| compound | symmetry | functional | result |
|---|---|---|---|
| orthorhombic AlVF5 | Immm | r²SCAN+U | effective hole mass parallel to a 7.2 m_e |
| triclinic C13H19Cl2NO | P-1 | r²SCAN+rVV10 | m_h* at 5° from [11−1] 6.1 m_e; m_h* at 25° from [1−11] 14 m_e |